According to ωB97M-V/SMD//B3LYP-D4, the silicon nitride wet-etch step in which water, aided by H3PO4, cleaves the Si-N bond of the model cluster Si(NH2)2F-NH2 in aqueous solution (3 added explicit waters, c(etchant) = 1 mol/L, along the associative path) (remark: this method missed its lab check; another of the molecules may react from a side branch more easily; ωB97M-V's Si-N barriers are far below those from measured etch rates) has a contribution of the gas-phase electronic energy to Δ‡G at T = 25 °C of 79.7 kJ/mol, a continuum solvation contribution to ΔG‡ at 25 °C of -40.3 kJ/mol, a ΔZPE term of the free-energy barrier ΔG‡ at 25 °C of 6.7 kJ/mol, a ΔH_therm contribution to ΔG‡(25 °C) of -3.5 kJ/mol and a ΔG‡ − ΔH‡ at 25 °C (entropic term, −TΔS‡) of 6.1 kJ/mol.

At the ωB97M-V/SMD//B3LYP-D4 level, the Si-N bond-breaking reaction in wet etching of silicon nitride (modeled as a Si(OH)3-NHSi(OH)3 cluster) by aqueous OH⁻ with N(CH3)4⁺ (with 3 extra water molecules treated explicitly, 1 mol L⁻¹ preassembled etchant, via an associative pathway) (remark: this method missed its lab check; ωB97M-V's Si-N barriers are far below those from measured etch rates) shows a contribution of the gas-phase electronic energy to Δ‡G at T = 25 °C of 35.9 kJ/mol, a continuum solvation contribution to ΔG‡ at 25 °C of 14.1 kJ/mol, a ΔZPE term of the free-energy barrier ΔG‡ at 25 °C of -2.9 kJ/mol, a ΔH_therm contribution to ΔG‡(25 °C) of -6.6 kJ/mol and a ΔG‡ − ΔH‡ at 25 °C (entropic term, −TΔS‡) of 14.9 kJ/mol.